First-principles data

Se vacancy with added 2 H near the interface of amorphous HfO2 on monolayer WSe2, d = 1.6 Å from interface 1 into ML WSe2 by r2SCAN+rVV10 (remark: one site in one model; this method missed its lab check) => W-H bond length (charge state 0) 1.691 Å, harmonic W-H stretch wavenumber (charge state 0) 1980 cm-1, anharmonic W-H stretch wavenumber (charge state 0) 1912 cm-1, harmonic W-D stretch wavenumber (charge state 0) 1405 cm-1, anharmonic W-D stretch wavenumber (charge state 0) 1370 cm-1